{"compound": "MgHF", "space_group": "Cmmm", "method": "RPA@r²SCAN", "energy relative to the Pmn21 order [meV/atom]": 5.070}
{"compound": "orthorhombic ordered CdS0.75Se0.25", "space_group": "Pmc2_1", "method": "PBEsol+D3(BJ)", "remark": "doubtful: it includes the strain energy of another functional's geometry", "energy relative to the Pmn21 order [meV/atom]": 0.229}
{"compound": "SnSSe", "space_group": "Pm", "method": "MACE-MPA-0+D3(BJ) (machine-learned potential)", "energy relative to the Pmn21 order [meV/atom]": 6.586}
{"compound": "monoclinic Li2SOH2", "space_group": "Pm", "method": "BEEF-vdW", "energy relative to the Pmn21 order [meV/atom]": 20.50}